Calculated properties

a-InGaZnO4 (low density, 5.24 g/cc), O atom (bonded to 1 Ga and 2 Zn; 2.95 Å from the defect) at an O vacancy (charge +2; the missing O was bonded to 1 In, 1 Ga and 1 Zn; nearest metals Zn at 2.2 Å, Ga at 3.0 Å, Zn at 3.4 Å, In at 3.4 Å and Zn at 3.4 Å) by LAK on r²SCAN geometries (remark: such values missed their lab check; a learned potential made the glass; the structure isn't a minimum in HSE06; includes a lasting rearrangement of the glass) -> ¹⁷O C_Q 4.83 MHz